Compound & Symmetry & System & Functional & Result \\
\hline
Ba3AlN3 & P21/c & temperature: 900, bands: hse06, carriers: holes, doping: 19 & AMSET without the carriers' screening of phonons (r2SCAN's bands fitted to HSE06's, with spin-orbit coupling) & AMSET hole drift mobility at T = 900 K 1 cm2/V·s; AMSET hole mobility along the second-best axis at 900 K 1 cm2/V·s; polar optical phonon (POP) fraction of intrinsic hole scattering at 900 K 97 %; inverse hole lifetime due to polar phonons in the impurity-free crystal at 900 K 713.3 per ps; μ$_{h}$ (p = 10¹⁹ cm⁻³, 900 K, AMSET) 1 cm2/V·s; electrical conductivity σ computed with AMSET for 10¹⁹ cm⁻³ hole doping at 900 K 1 S/cm \\
YGeSbTe$_{4}$ & P2$_{1}$/m, #11 & - & AMSET without the carriers' screening of phonons (r2SCAN's bands fitted to HSE06's, with spin-orbit coupling) & AMSET hole drift mobility at T = 900 K 7 cm2/V·s; Seebeck coefficient calculated with AMSET at 900 K and a hole concentration of 10¹⁹ cm⁻³ 405 μV K⁻¹; AMSET hole mobility along the second-best axis at 900 K 9 cm2/V·s; inverse hole lifetime due to polar phonons in the impurity-free crystal at 900 K 234.2 per ps; polar optical phonon (POP) fraction of intrinsic hole scattering at 900 K 81 %; electrical conductivity σ computed with AMSET for 10¹⁹ cm⁻³ hole doping at 900 K 11 S/cm \\
Ca3Sb2 & Pnma & temperature: 900, bands: hse06, carriers: holes, doping: 19 & AMSET without the carriers' screening of phonons (r2SCAN's bands fitted to HSE06's, with spin-orbit coupling) & AMSET hole drift mobility at T = 900 K 1 cm2/V·s; AMSET hole mobility along the second-best axis at 900 K 1 cm2/V·s; polar optical phonon (POP) fraction of intrinsic hole scattering at 900 K 86 %; inverse hole lifetime due to polar phonons in the impurity-free crystal at 900 K 503.0 per ps; μ$_{h}$ (p = 10¹⁹ cm⁻³, 900 K, AMSET) 1 cm2/V·s; electrical conductivity σ computed with AMSET for 10¹⁹ cm⁻³ hole doping at 900 K 2 S/cm \\
full-Heusler Ru$_{2}$TiSi & - & - & AMSET without the carriers' screening of phonons (r2SCAN's bands fitted to HSE06's, with spin-orbit coupling) & AMSET hole drift mobility at T = 900 K 96 cm2/V·s; Seebeck coefficient calculated with AMSET at 900 K and a hole concentration of 10¹⁹ cm⁻³ 348 μV K⁻¹; AMSET hole mobility along the second-best axis at 900 K 96 cm2/V·s; inverse hole lifetime due to polar phonons in the impurity-free crystal at 900 K 54.0 per ps; polar optical phonon (POP) fraction of intrinsic hole scattering at 900 K 91 %; electrical conductivity σ computed with AMSET for 10¹⁹ cm⁻³ hole doping at 900 K 148 S/cm \\
ZrPtSn & F-43m & temperature: 900, bands: hse06, carriers: holes, doping: 19 & AMSET without the carriers' screening of phonons (r2SCAN's bands fitted to HSE06's, with spin-orbit coupling) & AMSET hole drift mobility at T = 900 K 27 cm2/V·s; AMSET hole mobility along the second-best axis at 900 K 27 cm2/V·s; polar optical phonon (POP) fraction of intrinsic hole scattering at 900 K 91 %; inverse hole lifetime due to polar phonons in the impurity-free crystal at 900 K 64.5 per ps; μ$_{h}$ (p = 10¹⁹ cm⁻³, 900 K, AMSET) 25 cm2/V·s; electrical conductivity σ computed with AMSET for 10¹⁹ cm⁻³ hole doping at 900 K 39 S/cm \\
KBiTeSe & R3m, #160 & temperature: 900, bands: hse06, carriers: holes, doping: 19 & AMSET without the carriers' screening of phonons (r2SCAN's bands fitted to HSE06's, with spin-orbit coupling) & AMSET hole drift mobility at T = 900 K 1 cm2/V·s; AMSET hole mobility along the second-best axis at 900 K 1 cm2/V·s; polar optical phonon (POP) fraction of intrinsic hole scattering at 900 K 94 %; inverse hole lifetime due to polar phonons in the impurity-free crystal at 900 K 790.2 per ps; μ$_{h}$ (p = 10¹⁹ cm⁻³, 900 K, AMSET) 1 cm2/V·s; electrical conductivity σ computed with AMSET for 10¹⁹ cm⁻³ hole doping at 900 K 1 S/cm \\